Computed values

At the r²SCAN+rVV10 level, Sc-doped tetragonal (P42/nmc) Hf0.25Zr0.75O2 with Sc on 6.25% of cation sites and compensating vacancies on 1.56% of O sites (cell and ions relaxed to zero stress, single Zr23Hf7Sc2O63 SQS cell) (remark: not checked against measurements) shows a tr(ε∞)/3 of 5.00.

According to RPBE on rescaled r²SCAN geometries, a free-standing (001) slab, 1.77 nm thick, of NbAs (space group I41md) (non-symmetric slab, 12 layers of atoms, niobium-terminated upper face decorated with ordered oxygen adatoms at an areal density of 8.3 nm⁻²) (remark: this method missed its lab check on elements' work functions) has an average work function of the top and bottom surfaces of 5.03 eV.

According to r²SCAN on HSE06 geometries, Ga_Ti in rutile TiO2 (charge +1, spin 1, about Cs symmetry, nucleus: Ti with 6 O at 1.83 to 2.13 Å, 2.12 Å from the atom with the most spin) (remark: in a test radical the isotropic part was over 25% off the all-electron value) has an isotropic HFCC of titanium-47 of 4.32 MHz and a ⁴⁷Ti anisotropic hyperfine coupling b (A∥ = a + 2b) of -0.06 MHz.

At the DFT (r2SCAN) level, SiGe (F-43m) with B on 6.25% of the Ge sites (1.5×10²¹ cm⁻³) (ordered alloy, periodic array of neutral dopants, at the undoped r2SCAN lattice, no spin-orbit coupling) (remark: not checked against measurements) shows a penetration of the Fermi level into the valence band of the impurity-free host with as many holes in a uniform negative background of 0.448 eV.

At the transition-state theory on ωB97M-V//PBE0-D3(BJ) level, the gas-phase reaction InH2(NMe2) → InH3 + MeN=CH2 (remark: not checked against measurements) shows a log10 of the high-pressure-limit rate constant in s⁻¹ at 200 °C of -2.6, a log10 of the high-pressure-limit rate constant in s⁻¹ at 300 °C of 0.2 and a log10 of the high-pressure-limit rate constant in s⁻¹ at 400 °C of 2.2.

At the rev-vdW-DF2 level, CH2CHC adsorbed on Si-terminated IrSi(011) (axes b < a < c) (remark: this method missed its lab check) shows a ΔE_form (ref. CH4(g) and H2(g)) of 3.27 eV.

At the DFT (r2SCAN) level, a Ga atom (bonded to 4 O; 2.96 Å from the defect) at interstitial H (charge -1; as H on metal; nearest metals Zn at 1.7 Å, Zn at 1.7 Å, Zn at 2.9 Å, Ga at 3.0 Å and Zn at 3.3 Å) in amorphous 1:3:6 indium-gallium-zinc oxide (remark: not checked against measurements; a learned potential made the glass; usually not the lowest form at this charge; includes a lasting rearrangement of the glass; without the cell's charged background, about 0.2 eV higher per unit of positive charge; with the core hole its sign may differ) shows an initial-state gallium 1s core-electron binding energy minus its mean value in the film without defects of 0.09 eV and an initial-state ΔBE(Ga 1s) vs. the same atom without the defect of 0.10 eV.

According to r²SCAN + Landauer transport, the Al-terminated θ-CuAl2(110) / 7 atomic planes of Ti-terminated rock-salt TiN(111) / Al-terminated θ-CuAl2(110) junction (films in order from the bottom, supercell of 7/19/7 surface cells, strained ≤ 1.8% to match, close-packed rows of each film at 10° then 10° to those of the film below) (remark: this method missed its lab check on sharp joins of pure metals; an idealized interface; may not be converged) has a resistance-area product of 5.07 fΩ m², a mean electron reflection probability of 82.1 % and an areal Landauer conductance of 0.1618 ×10¹⁵ S/m².

According to RPBE, the Ge_Ti-V_Ti associate in alpha-Ti (space group P63/mmc) (lowest-energy structure on the migration pathway) (remark: a rival form or path lies close; the same calculation in PBEsol missed its lab check) has a lowest eigenvalue of the elastic dipole tensor (positive for lattice expansion) of -9.9 eV, an intermediate principal elastic dipole component (sign convention: positive = expansive) of -7.4 eV and a largest principal value of the elastic dipole tensor (positive for lattice expansion) of -5.3 eV.

At the DFT (r2SCAN) level, a regular Si-Ge bond near the interface of SiO2 on Ge(001) (0.2 Å into the amorphous SiO2 from interface 2, total charge 0, reaction: Si-Ge + H2 → Si-H + H-Ge) (remark: one path at one site in one model; the reactants have a lower arrangement; not checked against measurements) shows a forward energy barrier of 2.05 eV and a reaction energy of 0.80 eV.

According to RPBE//rev-vdW-DF2, loss of one Br atom from adsorbed SiBrCH3 to the surface, forming SiCH3* and Br*, on Si-terminated TaSi2(10-12) (remark: not checked against measurements) has a surface reaction energy ΔE, each adsorbate in its own cell of -0.59 eV.

At the r²SCAN-D4//ωB97X-D3(BJ) level, bond scission in a free InCl(NH2) molecule to form InCl and NH2 (remark: not checked against measurements) shows a bond dissociation energy (BDE) at 0 K of 0.97 eV.

According to r²SCAN (VASP), Sn_As at the (110) APB in GaAs (space group F-43m) (translated along the interface relative to the ideal geometry, total charge -1) (remark: not checked against measurements; the reference site may not be converged) has a segregation energy at the site closest to the fault plane (negative = bound) of -0.543 eV.

According to DFT (r2SCAN), a Ga atom (bonded to 4 O; to 5 O without the defect; 2.11 Å from the defect) at an O vacancy (charge +2; the missing O was bonded to 4 Ga; nearest metals Ga at 2.1 Å, Ga at 2.1 Å, Ga at 2.1 Å, Ga at 2.2 Å and Ga at 3.3 Å) in a-In-Ga-O (cation ratio In:Ga = 1:2) (remark: not checked against measurements; a learned potential made the glass; without the cell's charged background, about 0.2 eV higher per unit of positive charge; with the core hole its sign may differ) has an initial-state gallium 1s core-electron binding energy minus its mean value in the film without defects of 0.02 eV and an initial-state ΔBE(Ga 1s) vs. the same atom without the defect of 0.31 eV.

According to TASK on r²SCAN geometries, β-Ga2O3 (C2/m) containing H_O defects at 9.5×10²⁰ cm⁻³ (1.67% of all O sites) (periodic neutral impurity centers of Cs symmetry, first shell of 3 Ga with 1 in tetrahedral coordination, pristine r2SCAN lattice vectors, non-SOC calculation) (remark: the same calculation in HSE06 missed its lab check; another form is close in energy, and other methods may prefer it) has a computed doped-minus-undoped band gap difference using the host-like band edges of 0.082 eV.

According to DFT (r2SCAN), diffusion of the Mo vacancy along the coincidence interface of tetragonal MoSi2(110) with Ru(0001) (7:19 surface cells in registry, relative rotation 4.2°, ruthenium strained by 1.6% and 1.3%) (remark: this method missed its lab check; an idealized interface) has a point-defect segregation energy from bulk MoSi2 (negative if exothermic) of -1.74 eV.